Compound; Symmetry; Method; Remark; Result
LiAs3O4Cl2; P1; r²SCAN; -; net spin moment 0.00 μ_B/atom
Ni3InGa2; P6/mmm, no. 191; GGA-PBEsol; -; line resistivity at 8 nm linewidth and 300 K (square cross-section) 7.8 μΩ-cm
Ti3Sn2C2; P-3m1, no. 164; r²SCAN; -; "mass density 6.39 g/cm³; energy relative to competing phases 62 meV/atom; cohesive energy of the solid 5.82 eV per atom; density of states at the Fermi level 0.20 per eV per atom"
Li8Ca3MgF16; I4/mmm; r²SCAN; -; "mass density 2.93 g/cm³; energy relative to competing phases 30 meV/atom; cohesive energy of the solid 4.79 eV per atom"
MgCd2MnTe4; I-42m, no. 121; r2SCAN+rVV10; -; electron effective mass m* 0.24 mₑ
SrZnGeSe4; I222, no. 23; r²SCAN; -; cell volume per atom 27.0 Å³/atom
KIn5S8; C2/m, no. 12; the Wannier-Mott model (on r2SCAN's masses and permittivity); -; "Wannier exciton Bohr radius a_X 19.8 Å; exciton binding energy E_b (Wannier–Mott model) 0.059 eV"
RaCaRh2H6; P4/mmm, no. 123; r²SCAN; -; cell volume per atom 11.2 Å³/atom
BaTe3; P-421m, no. 113; optB86b-vdW; -; ΔH_f -0.95 eV per atom
ZrCoAl5; P4/mmm, no. 123; r²SCAN; -; "electrical resistivity due to phonon scattering at 300 K in the direction of highest conductivity, calculated with r²SCAN 8.09 μΩ-cm; resistivity ratio of the least conductive to the most conductive direction at the r2SCAN level 1.8; r2SCAN electron-phonon resistivity at 77 K in the Ziman approximation 0.89 μΩ-cm; temperature coefficient of resistivity (TCR) due to electron-phonon scattering at 300 K, calculated with r2SCAN 0.40 % per K; electron transport lifetime τ_tr at 300 K (Drude model, r2SCAN) 22.0 fs; ħω_p (r²SCAN) 4.84 eV"
Sr3Nd2Al2O9; I4/mmm; HSE; 4f levels left out; calculated direct gap E_g^dir 4.58 eV
KAu2As; P4/nmm; HSE06 with spin-orbit coupling; -; "ΔE_g (smallest vertical gap minus band gap, HSE06 with SOC) 0.05 eV; HSE06 band gap reduction due to spin-orbit coupling 0.13 eV"